Simulation summary

## RuSbAs in P21/c
r2SCAN meta-GGA results
lattice parameter a: 6.205 angstrom
cell length b: 6.465 angstrom
cell parameter along the c axis: 6.503 angstrom
ρ: 8.624 g/cm^3
⟨d<sub>NN</sub>⟩: 2.527 angstrom
interaxial angle β in the conventional cell: 118.5 °
experimental value: RuSbAs (loellingite, Pnnm): density = 8.45 g/cm³ (298 K)

## Ca<sub>2</sub>Pd<sub>4</sub>ZnGe<sub>3</sub> in P-4m2
r2SCAN meta-GGA results
lattice parameter a: 4.298 angstrom
cell parameter along the c axis: 10.12 angstrom

## HfZr<sub>4</sub>TiN<sub>6</sub> in Pm, substitutional C impurity at the N site (C<sub>N</sub>) (next to 2 Ti and 4 Zr), 1 out of 12
r2SCAN meta-GGA results
lattice parameter a: 5.565 angstrom
cell length b: 3.209 angstrom
cell parameter along the c axis: 7.839 angstrom
mean dopant–neighbour distance over the 6 closest atoms: 2.232 angstrom
lattice volume change on a per-atom basis: 0.705 %

## YTaN<sub>2</sub> in R-3m, substitutional O impurity at the N site (O<sub>N</sub>), 1 out of 14
r2SCAN meta-GGA results
lattice parameter a: 3.240 angstrom
cell parameter along the c axis: 16.08 angstrom
mean dopant–neighbour distance over the 6 closest atoms: 2.395 angstrom
lattice volume change on a per-atom basis: 0.226 %

## Zr<sub>3</sub>C<sub>2</sub>N, (10-10)-cut slab, ≈8-Å-thick layer, film plane {211} in the underlying cubic frame
GGA-PBEsol results
lattice parameter a: 3.278 angstrom
cell length b: 8.025 angstrom
⟨d<sub>NN</sub>⟩: 2.170 angstrom
thickness t measured between outermost atomic centres: 7.140 angstrom

## HfCu2Al in P63/mmc
r2SCAN meta-GGA results
lattice parameter a: 4.178 angstrom
cell parameter along the c axis: 7.915 angstrom
ρ: 9.233 g/cm^3
⟨d<sub>NN</sub>⟩: 2.556 angstrom
shortest interatomic distance: 2.513 angstrom

## nickel oxide in R-3m, substitutional As impurity at the O site (As<sub>O</sub>), 1 out of 14
GGA-PBEsol results
lattice parameter a: 2.970 angstrom
cell parameter along the c axis: 7.177 angstrom
mean dopant–neighbour distance over the 6 closest atoms: 2.237 angstrom
lattice volume change on a per-atom basis: 4.525 %

## Ti<sub>4</sub>CoSn in P4/mcc, substitutional In impurity at the Sn site (In<sub>Sn</sub>), 1 out of 4
r2SCAN meta-GGA results
lattice parameter a: 6.216 angstrom
cell parameter along the c axis: 5.303 angstrom
mean dopant–neighbour distance over the 10 closest atoms: 2.842 angstrom
lattice volume change on a per-atom basis: 0.078 %

## BaBi<sub>4</sub>O<sub>6</sub>Br<sub>2</sub> in I4/mmm, substitutional N impurity at the O site (N<sub>O</sub>) (next to 2 Bi), 1 out of 12
r2SCAN+D3(BJ) results
lattice parameter a: 3.958 angstrom
cell parameter along the c axis: 32.74 angstrom
mean dopant–neighbour distance over the 2 closest atoms: 2.230 angstrom
lattice volume change on a per-atom basis: 0.472 %

## Sn<sub>5</sub>Ge<sub>9</sub> in Imm2, substitutional In impurity at the Sn site (In<sub>Sn</sub>) (site 3 of 5), 1 out of 10
r2SCAN meta-GGA results
lattice parameter a: 4.219 angstrom
cell length b: 4.237 angstrom
cell parameter along the c axis: 42.39 angstrom
mean dopant–neighbour distance over the 4 closest atoms: 2.621 angstrom
lattice volume change on a per-atom basis: -0.112 %

## MoPt<sub>2</sub>Si<sub>3</sub> in Pmc2<sub>1</sub>, substitutional Co impurity at the Pt site (Co<sub>Pt</sub>) (10-fold site), 1 out of 8
r2SCAN meta-GGA results
lattice parameter a: 3.470 angstrom
cell length b: 9.161 angstrom
cell parameter along the c axis: 5.464 angstrom
mean dopant–neighbour distance over the 10 closest atoms: 2.598 angstrom
lattice volume change on a per-atom basis: -1.649 %

## Li2AgTlCl6 in R3, Ti substituting for Tl, 1 in 4
r2SCAN meta-GGA results
lattice parameter a: 6.537 angstrom
cell parameter along the c axis: 18.06 angstrom
mean dopant–neighbour distance over the 6 closest atoms: 2.368 angstrom
lattice volume change on a per-atom basis: -0.206 %

## SrCuZnGe2, (100) film, about 9 Å thick (on the ordered crystal's own axes)
GGA-PBEsol results
lattice parameter a: 4.279 angstrom
cell length b: 10.34 angstrom
⟨d<sub>NN</sub>⟩: 2.611 angstrom
thickness t measured between outermost atomic centres: 6.705 angstrom

## cubic perovskite BaMoO<sub>3</sub> in Pm-3m, substitutional Na impurity at the Ba site (Na<sub>Ba</sub>), 12.5% Na doping
r2SCAN meta-GGA results
lattice parameter a: 4.019 angstrom
mean dopant–neighbour distance over the 12 closest atoms: 2.827 angstrom
lattice volume change on a per-atom basis: -1.453 %

## Mg2SiO4 in Cmc21, Ni substituting for Si, 1 in 6
HSE06 hybrid DFT results
lattice parameter a: 2.766 angstrom
cell length b: 9.378 angstrom
cell parameter along the c axis: 9.383 angstrom
mean dopant–neighbour distance over the 6 closest atoms: 1.866 angstrom
lattice volume change on a per-atom basis: 0.562 %

## Ba<sub>2</sub>SrZn, (110)-cut slab, ≈8-Å-thick layer
GGA-PBEsol results
lattice parameter a: 5.697 angstrom
cell length b: 10.50 angstrom
⟨d<sub>NN</sub>⟩: 3.507 angstrom
thickness t measured between outermost atomic centres: 6.163 angstrom

## BaIrNiZn in R3m
r2SCAN meta-GGA results
lattice parameter a: 4.280 angstrom
cell parameter along the c axis: 16.52 angstrom

## K5HBr4 in I4/mmm
r2SCAN meta-GGA results
lattice parameter a: 4.617 angstrom
cell parameter along the c axis: 32.24 angstrom

## CsNaPbF<sub>6</sub> in P312, substitutional In impurity at the Pb site (In<sub>Pb</sub>), 16.7% In doping
r2SCAN meta-GGA results
lattice parameter a: 5.928 angstrom
cell parameter along the c axis: 6.277 angstrom
mean dopant–neighbour distance over the 6 closest atoms: 2.063 angstrom
lattice volume change on a per-atom basis: -0.581 %

## MgCu2SiS4 in Pmn21, Ni substituting for Si, 1 in 4
r2SCAN meta-GGA results
lattice parameter a: 7.530 angstrom
cell length b: 6.418 angstrom
cell parameter along the c axis: 6.182 angstrom
mean dopant–neighbour distance over the 4 closest atoms: 2.202 angstrom
lattice volume change on a per-atom basis: 0.210 %

## Rh<sub>3</sub>Al in I4/mmm, substitutional Hg impurity at the Al site (Hg<sub>Al</sub>), 1 out of 8
r2SCAN meta-GGA results
lattice parameter a: 3.845 angstrom
cell parameter along the c axis: 7.496 angstrom
mean dopant–neighbour distance over the 12 closest atoms: 2.762 angstrom
lattice volume change on a per-atom basis: 1.387 %

## ScGaO3 in R3, Ti substituting for Sc (site 1 of 2), 1 in 8
HSE06 hybrid DFT results
lattice parameter a: 5.138 angstrom
cell parameter along the c axis: 14.74 angstrom
mean dopant–neighbour distance over the 6 closest atoms: 2.068 angstrom
lattice volume change on a per-atom basis: -0.282 %

## orthorhombic perovskite barium titanate, substitutional Gd impurity at the Ti site (Gd<sub>Ti</sub>), 1 out of 8
GGA-PBEsol results
lattice parameter a: 3.997 angstrom
cell length b: 5.746 angstrom
cell parameter along the c axis: 5.777 angstrom
mean dopant–neighbour distance over the 6 closest atoms: 2.197 angstrom
lattice volume change on a per-atom basis: 4.568 %

## LiNbO3-type zinc metatitanate in R3c, substitutional Pb impurity at the Ti site (Pb<sub>Ti</sub>), 1 out of 8
HSE06 hybrid DFT results
lattice parameter a: 5.122 angstrom
cell parameter along the c axis: 13.85 angstrom
mean dopant–neighbour distance over the 3 closest atoms: 2.082 angstrom
lattice volume change on a per-atom basis: 2.543 %